DFT results

According to PBEsol, Ta₄ZrVN₆ (P6̄) has a volume per atom of 11.1 Å3/atom.

At the r2SCAN+SOC level, Ta3In3Al2 (P-62m) shows a volume per atom of 18.7 Å3/atom.